Formula; Space group; System; Functional; Remark; Result
BiAs2S4; P1, No. 1; Ge substituting for Bi (Ge(Bi)) (site 1 of 2), substitution level 1/4; hybrid DFT (HSE06); doubtful: it includes the strain energy of another functional's geometry; substitution energy 0.5 eV
FrZnI3(010); Cmc2_1, No. 36; t_film = 14.7 Å; hybrid DFT (HSE06); -; electron affinity 2.5 eV
Ni3Au2CuSn6(10-10); P-3m1, No. 164; t_film = 3.5 Å; DFT (r2SCAN); -; density of states within about 0.2 eV of the Fermi level 0.599 states/eV per atom
Pt3PdTe8; C2/m, No. 12; P substituting for Te (P(Te)) (site 1 of 3), substitution level 1/24; DFT (r2SCAN); -; density of states within about 0.4 eV of the Fermi level 0.351 states/eV per atom